First-principles data

C5H13Cl3N2Zn in P21 / DD-r2SCANH / computed minimum vertical band gap 8.750 eV
Sb2Si3S9 in P63/m, +1% biaxial strain in the (0001) plane / TASK / computed minimum vertical band gap 2.939 eV
GaBi3S3Te3 in Pm, (001) plane strained biaxially by -1.2% / rev-vdW-DF2 / computed minimum vertical band gap 0.550 eV
VNO5 in P4/nmm / rev-vdW-DF2 / computed minimum vertical band gap 1.432 eV